Relaxed structures from a DFT study of interstitial Hf at the 90° Shockley partial in Si (Fd-3m)

They can include metastable forms and reference structures, such as a clean host or a free molecule. Learned potentials proposed many of the starting structures, and made any amorphous part.

The defect in the dipole's cell (HfSi576), relaxed in r2SCAN:
577
Lattice="18.8433 -18.9121 -0.0004 21.0148 18.9121 -0.0003 0 0 15.3992" pbc="T T T"
Si 16.478 -12.979 0.029
Si 23.091 -12.993 0.042
Si 18.689 -12.196 0.03
Si 25.263 -12.158 0.039
Si 11.937 -9.846 0.024
Si 7.474 -6.66 0.045
Si 9.704 -5.79 0.042
Si 35.418 2.764 0.035
Si 30.799 3.387 0.028
Si 30.737 5.806 0.03
Si 32.971 6.668 0.03
Si 26.258 9.045 0.006
Si 28.496 9.852 0.027
Si 15.15 12.208 0.032
Si 21.751 12.212 0.029
Si 17.338 13.007 0.025
Si 23.968 12.995 0.041
Si 21.02 -16.153 0.086
Si 16.602 -15.337 0.056
Si 9.693 -3.374 0.064
Si 5.069 -2.752 0.098
Si 31.749 -2.742 0.079
Si 38.014 -0.389 0.125
Si 35.785 0.418 0.129
Si 8.653 2.898 0.128
Si 4.352 3.567 0.094
Si 17.244 15.357 0.057
Si 23.872 15.355 0.077
Si 19.426 16.16 0.071
Si 4.749 -0.394 0.247
Si 31.401 -0.397 0.173
Si 2.496 0.402 0.168
Si 9.093 0.619 0.529
Si 11.36 0.631 1.429
Si 15.739 -0.393 1.7
Si 13.144 -3.473 1.825
Si 19.887 -3.542 1.842
Si 15.443 -2.739 1.826
Si 22.121 -2.742 1.843
Si 28.754 -0.902 1.794
Si 22.386 -0.393 1.79
Si 17.998 0.4 1.769
Si 24.642 0.389 1.755
Si 18.282 2.751 1.827
Si 11.779 2.913 1.788
Si 13.992 3.602 1.81
Si 20.52 3.552 1.844
Si 14.054 5.941 1.85
Si 21.935 -9.861 1.922
Si 15.305 -9.826 1.922
Si 28.522 -9.789 1.876
Si 24.127 -9.067 1.918
Si 17.534 -9.048 1.916
Si 30.73 -6.765 1.881
Si 17.556 -6.688 1.879
Si 24.122 -6.735 1.886
Si 26.32 -5.99 1.87
Si 13.082 -5.854 1.878
Si 19.786 -5.9 1.877
Si 32.888 -5.899 1.949
Si 26.325 -3.673 1.851
Si 28.556 -3.153 1.868
Hf 30.076 1.155 1.942
Si 24.956 2.726 1.852
Si 27.264 3.461 1.873
Si 20.629 5.912 1.876
Si 27.353 5.853 1.901
Si 29.607 6.622 1.947
Si 16.256 6.721 1.871
Si 22.865 6.698 1.888
Si 9.69 6.805 1.867
Si 16.273 9.069 1.905
Si 22.897 9.062 1.919
Si 11.903 9.827 1.876
Si 25.131 9.84 1.932
Si 18.473 9.863 1.915
Si 18.434 12.218 1.949
Si 17.712 -16.144 2
Si 19.905 -15.353 2.004
Si 13.128 -12.987 1.962
Si 19.791 -13 1.964
Si 15.351 -12.191 1.952
Si 21.985 -12.21 1.962
Si 10.817 -9.028 1.95
Si 10.826 -6.623 1.955
Si 6.318 -5.891 1.976
Si 6.246 -3.518 2.012
Si 32.795 -3.545 2.006
Si 34.977 -2.769 1.986
Si 8.466 -2.651 2.025
Si 5.447 2.767 2.031
Si 32.136 2.792 1.973
Si 34.343 3.566 1.984
Si 7.575 3.662 2.04
Si 7.514 5.994 1.971
Si 29.614 9.029 1.951
Si 25.106 12.213 1.961
Si 20.636 13.004 1.959
Si 20.535 15.359 1.995
Si 22.734 16.149 2.008
Si 1.43 -0.401 2.087
Si 34.76 -0.411 2.064
Si 32.555 0.339 2.1
Si 39.042 0.41 2.068
Si 5.813 0.419 2.198
Si 8.091 -0.312 2.387
Si 12.374 -0.303 3.422
Si 14.666 0.409 3.6
Si 12.023 -2.646 3.742
Si 19.065 -0.397 3.704
Si 25.606 -0.417 3.705
Si 27.859 0.238 3.713
Si 21.317 0.407 3.721
Si 14.999 2.753 3.727
Si 10.779 3.763 3.739
Si 18.637 -9.844 3.848
Si 25.223 -9.831 3.848
Si 14.17 -9.05 3.844
Si 20.848 -9.056 3.843
Si 27.42 -9.053 3.807
Si 14.194 -6.669 3.807
Si 20.866 -6.699 3.81
Si 27.411 -6.735 3.802
Si 29.637 -6.064 3.814
Si 16.447 -5.902 3.799
Si 23.076 -5.904 3.808
Si 29.64 -3.763 3.835
Si 16.543 -3.539 3.758
Si 23.163 -3.549 3.779
Si 18.802 -2.75 3.764
Si 25.376 -2.771 3.777
Si 28.349 2.61 3.81
Si 21.602 2.758 3.769
Si 17.219 3.549 3.754
Si 23.865 3.543 3.78
Si 17.321 5.908 3.79
Si 23.97 5.905 3.81
Si 10.784 6.068 3.779
Si 13.001 6.749 3.778
Si 19.538 6.705 3.804
Si 26.227 6.665 3.824
Si 13.001 9.07 3.798
Si 19.567 9.064 3.835
Si 15.187 9.872 3.828
Si 21.784 9.851 3.847
Si 21.018 -16.156 3.939
Si 16.587 -15.345 3.926
Si 16.468 -12.986 3.888
Si 23.088 -12.997 3.894
Si 18.681 -12.203 3.884
Si 25.26 -12.163 3.891
Si 11.931 -9.856 3.872
Si 7.475 -6.662 3.894
Si 9.705 -5.791 3.891
Si 9.695 -3.374 3.913
Si 5.069 -2.752 3.948
Si 31.684 -2.683 3.901
Si 30.755 3.334 3.913
Si 4.349 3.564 3.945
Si 30.726 5.768 3.866
Si 32.958 6.653 3.884
Si 26.257 9.048 3.852
Si 28.496 9.85 3.876
Si 15.143 12.216 3.861
Si 21.751 12.211 3.879
Si 17.33 13.016 3.875
Si 23.969 12.994 3.89
Si 17.231 15.369 3.917
Si 23.872 15.354 3.928
Si 19.416 16.163 3.923
Si 37.964 -0.391 3.992
Si 2.493 0.399 4.023
Si 35.705 0.4 4.033
Si 35.4 2.756 3.953
Si 8.654 2.898 3.977
Si 4.748 -0.395 4.098
Si 31.038 -0.367 4.11
Si 9.099 0.619 4.378
Si 11.365 0.632 5.277
Si 28.972 -0.628 5.542
Si 15.738 -0.394 5.552
Si 17.996 0.4 5.624
Si 24.586 0.396 5.646
Si 11.782 2.914 5.637
Si 28.52 -9.799 5.728
Si 30.733 -6.798 5.735
Si 17.549 -6.694 5.731
Si 24.14 -6.714 5.736
Si 13.082 -5.855 5.728
Si 19.778 -5.905 5.731
Si 26.34 -5.95 5.722
Si 26.385 -3.621 5.705
Si 13.144 -3.474 5.675
Si 19.877 -3.546 5.698
Si 28.58 -2.913 5.714
Si 15.443 -2.74 5.677
Si 22.107 -2.746 5.702
Si 22.348 -0.393 5.663
Si 24.952 2.734 5.704
Si 18.281 2.751 5.678
Si 27.259 3.476 5.743
Si 13.995 3.602 5.66
Si 20.519 3.552 5.697
Si 14.055 5.942 5.699
Si 20.629 5.911 5.726
Si 27.343 5.856 5.745
Si 16.257 6.723 5.717
Si 22.864 6.698 5.739
Si 9.69 6.798 5.718
Si 16.272 9.071 5.747
Si 11.906 9.803 5.729
Si 13.099 -13.015 5.817
Si 19.792 -12.998 5.815
Si 15.325 -12.208 5.805
Si 21.987 -12.206 5.813
Si 21.94 -9.854 5.773
Si 15.294 -9.838 5.774
Si 17.524 -9.056 5.767
Si 24.133 -9.053 5.769
Si 10.816 -9.032 5.799
Si 10.826 -6.625 5.803
Si 6.319 -5.892 5.824
Si 32.88 -5.905 5.774
Si 32.789 -3.551 5.796
Si 34.954 -2.74 5.836
Si 34.186 3.53 5.845
Si 7.513 5.989 5.822
Si 29.606 6.608 5.794
Si 29.615 9.019 5.796
Si 22.897 9.061 5.768
Si 25.131 9.84 5.781
Si 18.473 9.863 5.762
Si 18.432 12.218 5.794
Si 25.107 12.212 5.81
Si 20.634 13.003 5.807
Si 20.531 15.359 5.843
Si 17.714 -16.145 5.857
Si 19.907 -15.352 5.857
Si 6.247 -3.519 5.86
Si 8.467 -2.652 5.873
Si 1.419 -0.404 5.936
Si 34.551 -0.397 5.937
Si 39.026 0.407 5.917
Si 31.969 2.662 5.878
Si 5.448 2.765 5.88
Si 7.575 3.659 5.89
Si 22.731 16.147 5.858
Si 32.233 0.315 6.026
Si 5.819 0.418 6.046
Si 8.096 -0.313 6.235
Si 12.376 -0.303 7.273
Si 27.926 0.293 7.442
Si 25.667 -0.404 7.545
Si 14.668 0.41 7.452
Si 27.413 -6.738 7.645
Si 29.632 -6.063 7.646
Si 29.629 -3.763 7.624
Si 16.54 -3.539 7.611
Si 23.174 -3.54 7.63
Si 25.39 -2.753 7.619
Si 18.797 -2.75 7.62
Si 12.023 -2.645 7.591
Si 19.056 -0.396 7.567
Si 21.302 0.409 7.592
Si 28.384 2.629 7.647
Si 15 2.754 7.578
Si 21.601 2.759 7.623
Si 23.865 3.545 7.636
Si 17.22 3.551 7.606
Si 10.78 3.76 7.588
Si 17.321 5.91 7.639
Si 10.784 6.065 7.63
Si 13.003 6.743 7.631
Si 16.461 -12.991 7.734
Si 23.089 -12.996 7.743
Si 18.676 -12.204 7.732
Si 25.26 -12.162 7.741
Si 11.93 -9.853 7.724
Si 18.636 -9.845 7.697
Si 25.223 -9.831 7.697
Si 20.849 -9.053 7.693
Si 27.419 -9.055 7.655
Si 14.167 -9.049 7.694
Si 7.476 -6.663 7.742
Si 14.192 -6.668 7.658
Si 20.872 -6.696 7.66
Si 16.445 -5.902 7.651
Si 23.083 -5.896 7.657
Si 9.705 -5.792 7.74
Si 30.718 5.789 7.737
Si 23.97 5.907 7.662
Si 19.539 6.704 7.654
Si 26.227 6.668 7.676
Si 32.95 6.661 7.736
Si 26.257 9.049 7.703
Si 13.003 9.062 7.653
Si 19.567 9.063 7.683
Si 21.785 9.849 7.697
Si 28.497 9.848 7.723
Si 15.187 9.872 7.67
Si 15.143 12.215 7.695
Si 21.751 12.209 7.727
Si 17.329 13.015 7.719
Si 23.969 12.99 7.74
Si 21.023 -16.155 7.787
Si 16.562 -15.35 7.766
Si 9.695 -3.375 7.763
Si 31.748 -2.859 7.779
Si 5.069 -2.754 7.796
Si 37.926 -0.392 7.828
Si 35.652 0.396 7.85
Si 35.364 2.757 7.773
Si 8.655 2.896 7.827
Si 30.724 3.378 7.757
Si 4.352 3.565 7.795
Si 17.223 15.367 7.753
Si 23.873 15.351 7.775
Si 19.407 16.163 7.766
Si 4.754 -0.397 7.943
Si 2.502 0.4 7.861
Si 31.28 -0.579 8.08
Si 9.098 0.618 8.227
Si 11.363 0.631 9.127
Si 29.065 -0.616 9.22
Si 15.736 -0.392 9.407
Si 26.424 -3.589 9.539
Si 13.143 -3.472 9.526
Si 19.884 -3.542 9.549
Si 28.64 -2.902 9.526
Si 15.441 -2.738 9.529
Si 22.382 -0.388 9.513
Si 17.994 0.403 9.485
Si 24.635 0.401 9.487
Si 18.283 2.753 9.532
Si 11.781 2.913 9.488
Si 13.994 3.601 9.511
Si 15.296 -9.837 9.622
Si 21.948 -9.845 9.622
Si 28.521 -9.797 9.577
Si 17.526 -9.054 9.616
Si 10.814 -9.025 9.65
Si 24.143 -9.04 9.617
Si 30.733 -6.785 9.577
Si 17.553 -6.691 9.581
Si 24.158 -6.696 9.584
Si 32.907 -5.96 9.643
Si 13.081 -5.853 9.578
Si 19.784 -5.901 9.58
Si 26.363 -5.926 9.566
Si 22.117 -2.739 9.551
Si 24.967 2.744 9.557
Si 27.269 3.479 9.567
Si 20.523 3.552 9.552
Si 14.056 5.94 9.551
Si 20.63 5.912 9.578
Si 27.341 5.857 9.6
Si 29.598 6.631 9.65
Si 16.255 6.727 9.566
Si 22.866 6.696 9.593
Si 9.691 6.799 9.567
Si 16.27 9.076 9.596
Si 22.898 9.059 9.62
Si 11.903 9.812 9.577
Si 25.133 9.836 9.634
Si 18.473 9.862 9.61
Si 18.433 12.215 9.639
Si 17.711 -16.142 9.692
Si 19.906 -15.349 9.7
Si 13.1 -13.015 9.662
Si 19.795 -12.994 9.661
Si 15.325 -12.207 9.653
Si 21.991 -12.199 9.661
Si 10.825 -6.621 9.654
Si 6.319 -5.894 9.673
Si 32.844 -3.629 9.689
Si 6.247 -3.52 9.709
Si 34.981 -2.753 9.693
Si 8.467 -2.653 9.723
Si 39.039 0.41 9.733
Si 31.969 2.657 9.694
Si 5.451 2.765 9.729
Si 34.189 3.527 9.685
Si 7.577 3.66 9.739
Si 7.514 5.991 9.671
Si 29.61 9.033 9.652
Si 25.107 12.209 9.662
Si 20.634 13.003 9.653
Si 20.53 15.359 9.685
Si 22.731 16.147 9.702
Si 1.427 -0.403 9.767
Si 34.622 -0.404 9.816
Si 32.329 0.309 9.946
Si 5.819 0.418 9.893
Si 8.095 -0.314 10.084
Si 12.37 -0.302 11.124
Si 28.081 0.293 11.235
Si 14.66 0.41 11.303
Si 12.02 -2.645 11.442
Si 19.074 -0.395 11.418
Si 25.769 -0.399 11.363
Si 21.331 0.408 11.444
Si 14.997 2.754 11.429
Si 10.779 3.76 11.439
Si 18.643 -9.838 11.545
Si 25.228 -9.824 11.545
Si 14.172 -9.044 11.543
Si 20.857 -9.046 11.541
Si 27.423 -9.047 11.504
Si 14.195 -6.664 11.507
Si 20.882 -6.688 11.507
Si 27.422 -6.727 11.492
Si 29.64 -6.045 11.493
Si 16.448 -5.899 11.5
Si 23.095 -5.886 11.504
Si 29.648 -3.74 11.467
Si 16.543 -3.536 11.46
Si 23.196 -3.53 11.473
Si 18.802 -2.747 11.468
Si 25.419 -2.74 11.456
Si 28.423 2.641 11.47
Si 21.611 2.758 11.477
Si 23.879 3.54 11.49
Si 17.216 3.555 11.455
Si 17.319 5.915 11.49
Si 23.974 5.904 11.517
Si 10.784 6.065 11.48
Si 13.002 6.746 11.48
Si 19.537 6.706 11.504
Si 26.232 6.659 11.533
Si 13.002 9.067 11.502
Si 19.566 9.064 11.533
Si 15.192 9.859 11.533
Si 21.784 9.851 11.546
Si 21.023 -16.153 11.631
Si 16.58 -15.34 11.611
Si 16.472 -12.982 11.58
Si 23.091 -12.992 11.591
Si 18.684 -12.197 11.58
Si 25.262 -12.158 11.589
Si 11.934 -9.845 11.572
Si 7.473 -6.659 11.595
Si 9.704 -5.79 11.592
Si 9.694 -3.374 11.614
Si 31.781 -2.874 11.634
Si 5.069 -2.754 11.644
Si 35.388 2.767 11.609
Si 30.75 3.391 11.587
Si 4.353 3.567 11.641
Si 30.73 5.801 11.578
Si 32.96 6.671 11.581
Si 26.259 9.045 11.56
Si 28.495 9.854 11.577
Si 15.157 12.196 11.571
Si 21.75 12.211 11.576
Si 17.34 13.005 11.571
Si 23.968 12.992 11.589
Si 17.242 15.354 11.608
Si 23.872 15.353 11.623
Si 19.422 16.16 11.617
Si 37.999 -0.388 11.663
Si 2.498 0.401 11.704
Si 35.766 0.417 11.675
Si 8.654 2.897 11.677
Si 4.75 -0.396 11.789
Si 31.372 -0.587 11.965
Si 9.095 0.618 12.078
Si 11.359 0.632 12.979
Si 29.152 -0.606 13.094
Si 15.734 -0.393 13.252
Si 17.991 0.404 13.324
Si 24.721 0.381 13.331
Si 11.779 2.913 13.339
Si 28.522 -9.795 13.425
Si 30.736 -6.778 13.425
Si 17.558 -6.686 13.428
Si 24.164 -6.69 13.433
Si 13.082 -5.853 13.427
Si 19.789 -5.897 13.426
Si 26.369 -5.916 13.413
Si 26.433 -3.576 13.386
Si 13.143 -3.472 13.376
Si 19.894 -3.538 13.394
Si 28.65 -2.882 13.37
Si 15.441 -2.739 13.377
Si 22.131 -2.737 13.395
Si 22.435 -0.391 13.356
Si 24.988 2.729 13.412
Si 18.28 2.754 13.378
Si 27.297 3.452 13.404
Si 13.992 3.603 13.361
Si 20.519 3.555 13.397
Si 14.054 5.942 13.402
Si 20.628 5.914 13.427
Si 16.255 6.723 13.422
Si 22.864 6.699 13.44
Si 9.69 6.801 13.416
Si 11.904 9.817 13.425
Si 17.726 -16.139 13.536
Si 19.917 -15.345 13.548
Si 13.118 -12.996 13.506
Si 19.8 -12.99 13.51
Si 15.341 -12.194 13.499
Si 21.995 -12.196 13.51
Si 15.303 -9.827 13.471
Si 21.952 -9.841 13.471
Si 10.818 -9.026 13.5
Si 17.533 -9.047 13.465
Si 24.147 -9.035 13.466
Si 10.826 -6.622 13.505
Si 6.317 -5.89 13.525
Si 32.908 -5.943 13.506
Si 34.99 -2.76 13.537
Si 32.018 2.674 13.505
Si 34.22 3.553 13.523
Si 27.358 5.843 13.457
Si 7.513 5.991 13.52
Si 29.61 6.629 13.496
Si 29.613 9.033 13.501
Si 16.273 9.071 13.457
Si 22.896 9.062 13.47
Si 25.13 9.84 13.484
Si 18.475 9.86 13.463
Si 18.437 12.213 13.495
Si 25.105 12.212 13.512
Si 20.638 13.003 13.506
Si 20.537 15.358 13.539
Si 32.835 -3.606 13.572
Si 6.244 -3.518 13.56
Si 8.465 -2.651 13.574
Si 1.441 -0.401 13.624
Si 34.752 -0.399 13.608
Si 39.06 0.414 13.592
Si 5.446 2.766 13.578
Si 7.574 3.66 13.589
Si 22.736 16.148 13.554
Si 5.811 0.418 13.744
Si 32.536 0.367 13.702
Si 8.089 -0.313 13.935
Si 12.371 -0.303 14.974
Si 28.175 0.241 15.152
Si 14.662 0.41 15.151
Si 27.423 -6.72 15.341
Si 29.646 -6.032 15.34
Si 16.449 -5.899 15.348
Si 29.66 -3.72 15.308
Si 16.544 -3.536 15.307
Si 23.195 -3.531 15.323
Si 18.804 -2.748 15.312
Si 25.421 -2.744 15.31
Si 12.021 -2.646 15.292
Si 19.072 -0.396 15.251
Si 25.809 -0.401 15.258
Si 21.328 0.406 15.265
Si 14.997 2.754 15.277
Si 21.607 2.758 15.317
Si 23.872 3.541 15.328
Si 17.217 3.551 15.305
Si 10.777 3.762 15.289
Si 17.32 5.909 15.341
Si 10.783 6.068 15.33
Si 13 6.75 15.331
Si 18.644 -9.837 15.394
Si 25.229 -9.824 15.395
Si 14.175 -9.043 15.392
Si 20.857 -9.047 15.391
Si 27.426 -9.042 15.351
Si 14.196 -6.664 15.356
Si 20.879 -6.688 15.355
Si 23.093 -5.89 15.353
Si 28.423 2.634 15.354
Si 23.973 5.904 15.361
Si 19.537 6.706 15.355
Si 26.232 6.659 15.376
Si 13 9.072 15.353
Si 19.567 9.065 15.386
Si 15.19 9.867 15.388
Si 21.784 9.852 15.397
